Mg<sub>6</sub>CdO<sub>7</sub> in Immm by DFT (r2SCAN) => hole mass (harmonic mean over directions) 1.846 m_e
Br4F4KRb3 in Amm2 by r2SCAN+D3(BJ)-ATM => hole mass (harmonic mean over directions) 2.056 m_e
K<sub>2</sub>TlInCl<sub>8</sub> in I-4 by TASK (remark: doubtful) => hole mass (harmonic mean over directions) 3.391 m_e
YInOSe<sub>2</sub> in P4/nmm by PBEsol+U (remark: doubtful) => hole mass (harmonic mean over directions) 0.441 m_e
LaRhF<sub>6</sub> in R-3 by DFT (r2SCAN) (remark: doubtful) => hole mass (harmonic mean over directions) 5.046 m_e
ZnGa<sub>2</sub>S<sub>2</sub>Te<sub>2</sub> in P1 by PBEsol+U (remark: doubtful) => hole mass (harmonic mean over directions) 0.302 m_e
Cs2SrPb2Se2S2 in C2/m by DFT (PBEsol) => hole mass (harmonic mean over directions) 1.138 m_e, shear modulus (Hill average) 9.76 GPa, Young's modulus (Hill average) 25.04 GPa, Poisson's ratio (Hill average) 0.283, longitudinal speed of sound in a polycrystal 2.434 km/s
PtN<sub>2</sub>O<sub>2</sub> in R-3m by rev-vdW-DF2 => hole mass (harmonic mean over directions) 3.687 m_e, shear modulus (Hill average) 20.98 GPa, Young's modulus (Hill average) 54.02 GPa, elastic constant C11 194.8 GPa, elastic constant C12 51.42 GPa
K<sub>3</sub>PS<sub>3</sub> in R3m by MS0 => hole mass (harmonic mean over directions) 5.943 m_e
Sb<sub>2</sub>N<sub>2</sub>TeSe in P-1 by HSE06+D3(BJ) (remark: doubtful: the cell isn't fully relaxed) => hole mass (harmonic mean over directions) 0.253 m_e, shear modulus (Hill average) 5.73 GPa, Young's modulus (Hill average) 14.11 GPa, highest zone-centre vibration of the computed cell 2461 cm⁻¹, energy of mixing from SbNTe and SbNSe in the P21/c structure 2.476 meV/atom, Poisson's ratio (Hill average) 0.232
BeAu<sub>2</sub>SiSe<sub>4</sub> in I-42m by DFT (r2SCAN) (remark: doubtful: the gap is so narrow that the bands may be inverted) => hole mass (harmonic mean over directions) 0.128 m_e
Rb<sub>2</sub>YScS<sub>4</sub> in P-3m1 by DFT (r2SCAN) => hole mass (harmonic mean over directions) 0.680 m_e
ordered AlAs<sub>0.875</sub>Sb<sub>0.125</sub> in P-4m2 by DFT (PBEsol) (remark: doubtful) => hole mass (harmonic mean over directions) 0.234 m_e
Sr2BiTaO6 in Fm-3m by PBEsol+SOC => hole mass (harmonic mean over directions) 0.329 m_e
MgSiO3 in R32 by DFT (LDA) => hole mass (harmonic mean over directions) 2.700 m_e, shear modulus (Hill average) 137.0 GPa, Young's modulus (Hill average) 342.6 GPa, elastic constant C11 400.6 GPa, elastic constant C12 157.7 GPa [measured: MgSiO3 (enstatite, orthorhombic pyroxene): shear modulus 75.7 GPa (298 K, isotropic average); MgSiO3 (phase not stated): Young's modulus 90 GPa (ceramic)]
LiTiPdIn in F-43m by BEEF-vdW => hole mass (harmonic mean over directions) 1.067 m_e, shear modulus (Hill average) 48.62 GPa, Young's modulus (Hill average) 125.3 GPa, elastic constant C11 131.2 GPa, elastic constant C12 82.79 GPa
NaLiSc<sub>2</sub>Se<sub>4</sub> in I-4 by DFT (PBEsol) => hole mass (harmonic mean over directions) 2.850 m_e, shear modulus (Hill average) 5.63 GPa, Young's modulus (Hill average) 15.87 GPa, elastic constant C11 39.93 GPa, elastic constant C12 25.43 GPa
Pb<sub>2</sub>SrS<sub>3</sub> in Immm by r2SCAN+rVV10 => hole mass (harmonic mean over directions) 0.274 m_e
BaSrSn<sub>2</sub>N<sub>4</sub> in I-4 by rSCAN => hole mass (harmonic mean over directions) 1.120 m_e
NaLuAs<sub>2</sub>O<sub>6</sub> in R3 by GAM => hole mass (harmonic mean over directions) 1.515 m_e
LuAs2O4Cl in P4/mmm by DFT (r2SCAN) => hole mass (harmonic mean over directions) 1.086 m_e
ordered SrTe<sub>0.25</sub>Se<sub>0.75</sub> in R-3m by DFT (PBEsol) => hole mass (harmonic mean over directions) 0.475 m_e, shear modulus (Hill average) 27.11 GPa, Young's modulus (Hill average) 67.11 GPa, elastic constant C11 76.42 GPa, elastic constant C12 21.72 GPa
AgPbCl3 in Pm by DFT (r2SCAN) (remark: doubtful) => hole mass (harmonic mean over directions) 1.335 m_e
Cs<sub>3</sub>TaO<sub>2</sub>S<sub>2</sub> in Imm2 by DFT (PBEsol) (remark: doubtful) => hole mass (harmonic mean over directions) 2.807 m_e
HgMg3Se3Te in P3m1 by mTASK => hole mass (harmonic mean over directions) 0.339 m_e
CaMgPH in P4/nmm by DFT (PBEsol) => hole mass (harmonic mean over directions) 0.798 m_e, shear modulus (Hill average) 32.01 GPa, Young's modulus (Hill average) 78.64 GPa, elastic constant C11 122.5 GPa, elastic constant C12 15.65 GPa
Li<sub>2</sub>RaSiS<sub>4</sub> in I-42m by DFT (r2SCAN) => hole mass (harmonic mean over directions) 1.099 m_e
Ca2SnSe4 in Pbam by r2SCAN+D3(BJ)-ATM (remark: doubtful) => hole mass (harmonic mean over directions) 1.218 m_e
Cd<sub>3</sub>SbClI<sub>2</sub> in Pm by EV93 => hole mass (harmonic mean over directions) 0.290 m_e
Y<sub>2</sub>InAlS<sub>6</sub> in R3 by optB88-vdW => hole mass (harmonic mean over directions) 0.501 m_e
Rb<sub>2</sub>Mg<sub>3</sub>GeP<sub>4</sub> in C222 by EV93 (remark: doubtful) => hole mass (harmonic mean over directions) 1.058 m_e
Na<sub>2</sub>PbSe<sub>2</sub> in P-3m1 by DFT (PBEsol) => hole mass (harmonic mean over directions) 0.778 m_e, shear modulus (Hill average) 17.08 GPa, Young's modulus (Hill average) 44.21 GPa, elastic constant C11 58.51 GPa, elastic constant C12 26.05 GPa